crystal	symmetry	functional	refractive index at 589 nm (across c)	refractive index at 589 nm (along c)
TbTmGeI2	P3m1, no. 156	r²SCAN+rVV10 shifted to the HSE06 gap	2.74	3.21